DFT results

Calculations on Pt2RhTi3 (No. 123) with r2SCAN+SOC yield a density of states within about 0.4 eV of the Fermi level of 1.011 states/eV per atom.

With GAM, we obtain for Mo2W3TaN6 (No. 156) a density of states within about 0.4 eV of the Fermi level of 0.677 states/eV per atom.

Calculations on Ti5NbC6 (No. 10) with r²SCAN yield a density of states within about 0.4 eV of the Fermi level of 0.206 states/eV per atom.

With TM, we obtain for Pb replacing Bi in BiInMg2 (No. 123) (on 1 of 8 sublattice sites) a density of states within about 0.4 eV of the Fermi level of 0.406 states/eV per atom.

Calculations on Sn replacing Ir (12-fold site) in Ir3Si (No. 140) (on 1 of 24 sublattice sites) with GGA-PBEsol yield a density of states within about 0.4 eV of the Fermi level of 0.499 states/eV per atom.

With HSE, we obtain for Cl substituting for B in TbRh3B2 (P6/mmm) (1 in 12) a density of states within about 0.4 eV of the Fermi level of 0.277 states/eV per atom, a spin polarisation near the Fermi level of 0.50 %, a net spin moment of the cell of 36.81 μB and a largest spin moment on one atom of 6.087 μB.

With HSE, we obtain for Re replacing Ta (7-fold site) in Ta3B4 (No. 71) (on 1 of 15 sublattice sites) a density of states within about 0.4 eV of the Fermi level of 0.252 states/eV per atom.

With r²SCAN, we obtain for Sn substituting for Al (11-fold site) in Pt2Al3 (P-3m1) (1 in 27) a density of states within about 0.4 eV of the Fermi level of 0.171 states/eV per atom.

With r2SCAN+rVV10, we obtain for Mn replacing Ni in ZnNiFe2N (No. 123) (x_Mn = 16.7%) a density of states within about 0.4 eV of the Fermi level of 0.492 states/eV per atom, a spin polarisation near the Fermi level of -57.67 %, a net spin moment of the cell of 33.46 μB and a largest spin moment on one atom of 3.183 μB.

With GGA-PBEsol, we obtain for Y4GeBi2Te (No. 10) a density of states within about 0.4 eV of the Fermi level of 0.236 states/eV per atom.

With HSE, we obtain for a neutral O interstitial in A15 PtTa3 (32-atom host supercell) a density of states within about 0.4 eV of the Fermi level of 0.676 states/eV per atom.

With r²SCAN, we obtain for Pd substituting for Co in CoAu2AgIn (P3m1) (1 in 6) (remark: doubtful: the cell isn't fully relaxed) a density of states within about 0.4 eV of the Fermi level of 0.383 states/eV per atom, a spin polarisation near the Fermi level of -23.13 %, a net spin moment of the cell of 10.11 μB and a largest spin moment on one atom of 2.006 μB.

With MS-PBEl, we obtain for Mo3P (No. 121) a density of states within about 0.4 eV of the Fermi level of 0.676 states/eV per atom.

With r2SCAN+D3(BJ)-ATM, we obtain for Pt substituting for Ag in LaYAg2 (Fm-3m) (1 in 16) a density of states within about 0.4 eV of the Fermi level of 0.799 states/eV per atom.

With GGA-PBEsol, we obtain for TaHfVO6 (No. 102) a density of states within about 0.4 eV of the Fermi level of 0.374 states/eV per atom, a spin polarisation near the Fermi level of 99.81 %, a shear modulus (Hill average) of 97.52 GPa, a Young's modulus (Hill average) of 255.6 GPa, an elastic constant C11 of 287.4 GPa and an elastic constant C12 of 205.2 GPa.

With GGA-PBEsol, we obtain for a neutral Pd-on-Cr antisite in SnPd6Cr (No. 123) (32-atom host supercell) a density of states within about 0.4 eV of the Fermi level of 0.978 states/eV per atom, a spin polarisation near the Fermi level of 30.28 %, a net spin moment of the cell of 8.22 μB and a largest spin moment on one atom of 2.886 μB.

Calculations on a neutral vacancy on the Cu sublattice (site 3 of 4) in Cu6ZrHf (No. 25) (32-atom host supercell) with GGA-PBEsol yield a density of states within about 0.4 eV of the Fermi level of 0.520 states/eV per atom.

Calculations on Sn3Rh9Y3Si2 (No. 189) with r2SCAN+D3(BJ) yield a density of states within about 0.4 eV of the Fermi level of 0.265 states/eV per atom.

Calculations on CoIrTa4 (No. 124) with optB86b-vdW yield a density of states within about 0.4 eV of the Fermi level of 0.885 states/eV per atom.

With GGA-PBEsol, we obtain for a neutral Mn vacancy in TiMn2 (Fd-3m) (24-atom cell) a density of states within about 0.4 eV of the Fermi level of 1.262 states/eV per atom, a net spin moment of the cell of 0.000 μB and a largest spin moment on one atom of 0.000 μB.

Calculations on a neutral Ga vacancy (site 2 of 3) in Y2RuIr3Ga4 (P-4m2) (30-atom cell) with r2SCAN+SOC yield a density of states within about 0.4 eV of the Fermi level of 0.541 states/eV per atom.

Calculations on a neutral B vacancy in V5GaB2 (I4/mcm) (32-atom cell) with GGA-PBEsol yield a density of states within about 0.4 eV of the Fermi level of 0.728 states/eV per atom.

With GGA-PBEsol, we obtain for alpha-Ti (No. 194) a density of states within about 0.4 eV of the Fermi level of 1.317 states/eV per atom.

With GGA-PBEsol, we obtain for a neutral vacancy on the La sublattice in AgNiLaSi2 (No. 129) (30-atom host supercell) a density of states within about 0.4 eV of the Fermi level of 0.451 states/eV per atom.

With r²SCAN, we obtain for a neutral vacancy on the B sublattice (site 1 of 3) in Cr2W3VB4 (No. 5) (30-atom host supercell) a density of states within about 0.4 eV of the Fermi level of 0.474 states/eV per atom.

Calculations on a neutral vacancy on the Fe sublattice in AlGaFe2 (No. 225) (32-atom host supercell) with HISS (remark: doubtful: the run may have ended in a false, metastable or unconverged electronic or spin state) yield a density of states within about 0.4 eV of the Fermi level of 0.243 states/eV per atom, a spin polarisation near the Fermi level of -17.56 %, a net spin moment of the cell of 34.51 μB and a largest spin moment on one atom of 2.627 μB.

Calculations on Hf3Zr4TiN8 (P3m1) with GGA-PBEsol yield a density of states within about 0.4 eV of the Fermi level of 0.272 states/eV per atom, a shear modulus (Hill average) of 157.4 GPa, a Young's modulus (Hill average) of 395.6 GPa, an elastic constant C11 of 518.6 GPa, an elastic constant C12 of 152.2 GPa and an elastic constant C13 of 132.0 GPa.

With SCAN+rVV10, we obtain for Re substituting for Si in fluorite-type CoSi2 (Fm-3m) (1 in 16) a density of states within about 0.4 eV of the Fermi level of 0.299 states/eV per atom.

Calculations on InWBa2O6 (No. 225) with r²SCAN yield a density of states within about 0.4 eV of the Fermi level of 0.588 states/eV per atom.

With r²SCAN, we obtain for Ti4CrCN4 (C2/m) (remark: not the ground state; doubtful: the average over energy may be far from the value at the Fermi level itself, and can even change the other way) a density of states within about 0.4 eV of the Fermi level of 0.362 states/eV per atom.

Calculations on Al2In2N3P (No. 6) with vdW-DF yield a density of states within about 0.4 eV of the Fermi level of 0.049 states/eV per atom.

With rev-vdW-DF2, we obtain for Ta replacing Nb in cubic perovskite NbBaO3 (No. 221) (on 1 of 8 sublattice sites) (remark: doubtful: the k-mesh, or the interpolation on it, may be too coarse) a density of states within about 0.4 eV of the Fermi level of 0.285 states/eV per atom.